First-principles data

ordered Hf₀.₅Zr₀.₅O₂ [Pc, monoclinic], Ta substituting for Hf, spin state with total moment 2 μB for defect charge -1 and 1 μB for defect charge -2 by r2SCAN (remark: one charge is never the lowest (negative U); the host also self-traps holes; from an extrapolated curve; such barriers missed their lab check, and real ones can be far lower) -> Marcus capture barrier (hole capture at charge -2) 1.54 eV
Sc(Me-amd)Cp2 adsorbed on Al/Sc-terminated Al3Sc(111) precovered with 3.4 C2H5 per nm², 2.03 nm² cell, Me-amd: N,N'-dimethylacetamidinate by RPBE//rev-vdW-DF2 (remark: the same calculation in rev-vdW-DF2 missed its lab check on clean surfaces) -> adsorption energy (negative if bound) 0.53 eV